{"formula": "a-InGaZnO (In:Ga:Zn = 1:3:6)", "case": "O atom (bonded to 2 Ga and 2 Zn at 1.83 to 2.21 Å), defect-free, quenched sample 2", "xc": "HSE06 on r²SCAN geometries", "remark": "such values missed their lab check; a learned potential made the glass", "¹⁷O quadrupole coupling C_Q (eQV_zz/h) [MHz]": -3.18}
{"formula": "atomic O adlayer on the Mo/Si-terminated (110) surface of tetragonal MoSi₂", "case": "1.25 nm² cell", "xc": "r²SCAN+rVV10//rev-vdW-DF2", "remark": "not checked against measurements; lies above a mixture of thinner and denser layers in rev-vdW-DF2", "mean energy of formation per adsorbate from O₂(g) at 8.0 per nm² [eV]": -3.35}
{"formula": "SiZr₂", "sg": "I4/mcm, No. 140", "case": "zirconium vacancy (VZr)", "xc": "RPBE + dilute-defect thermodynamics with r²SCAN vibrations", "remark": "the same calculation in r2SCAN missed its lab check on diffusion in compounds", "log₁₀ of the thermal-equilibrium defect concentration per lattice site at 400 °C at exact stoichiometry": -24.9, "log10 ceq (per lattice site) at 400 °C, Si-rich by 0.2 at.%": -20.3, "log10 ceq (per lattice site) at 400 °C, Zr-rich by 0.2 at.%": -31.2}
{"formula": "clean rutile TiO₂(110) surface", "case": "surface O atom (bonded to 2 Ti, and to Hf of the adsorbate; level with the adsorbate-free surface's top heavy atom; one of 2 alike) beside the adsorbed product of the step HfCl4 → HfCl3* + Cl*, coverage 0.87 per nm²", "xc": "HSE06 ΔSCF on r²SCAN+rVV10 geometries", "remark": "its lab check passed, but had no case like this; the product may have lower forms", "oxygen 1s ionisation energy referred to the adsorbate-free surface's vacuum level after calibration against a single measured line [eV]": 536.02, "XPS chemical shift of O 1s from the substrate component [eV]": -0.12}
{"formula": "a-InGaZnO₄ obtained at a quenching rate of 270 K ps⁻¹", "case": "Zn atom (bonded to 4 O and 1 H; to 5 O without the defect; 1.70 Å from the defect) at an O vacancy holding two H (charge +2; as one H on metal and a hydroxyl; the missing O was bonded to 2 In and 2 Zn; nearest metals Zn at 1.7 Å, Zn at 1.9 Å, In at 2.9 Å, In at 3.4 Å and Ga at 3.5 Å)", "xc": "r2SCAN meta-GGA", "remark": "such values missed their lab check; a learned potential made the glass; includes a lasting rearrangement of the glass", "electric quadrupole interaction constant C_Q(⁶⁷Zn) [MHz]": -13.6, "electric-field-gradient (EFG) asymmetry η": 0.86}
{"formula": "substitutional H on an O site in amorphous gallium zinc oxide (Ga/Zn = 1/2)", "case": "Fermi level at the conduction band minimum, against ½O2 and ½H2", "xc": "r2SCAN meta-GGA", "remark": "a learned potential made the glass; not checked against measurements; some of its traps are shallow in r2SCAN, and may ionise in a larger cell", "standard deviation of the formation energy over sites, charge state -1 [eV]": 0.43}
{"formula": "gaseous Zn(OiPr)2", "case": "name: diisopropoxozinc", "xc": "binary-encounter-Bethe (BEB) theory on Hartree-Fock orbitals with an ωB97M-V threshold", "remark": "not checked against measurements", "total electron-impact ionization cross section Q_ion(70 eV) [Å²]": 20.9, "total electron-impact ionization cross section Q_ion(100 eV) [Å²]": 20.9, "total electron-impact ionization cross section Q_ion(200 eV) [Å²]": 17.4, "total electron-impact ionization cross section Q_ion(500 eV) [Å²]": 10.8, "total electron-impact ionization cross section Q_ion(1000 eV) [Å²]": 6.69}
{"formula": "an extra Cu atom in amorphous SiOₓ with x = 1.5", "case": "Fermi level at mid-gap", "xc": "PBEsol on r²SCAN geometries", "remark": "not checked against measurements; the glass is a bond-switching model", "most stable charge state [e]": 1}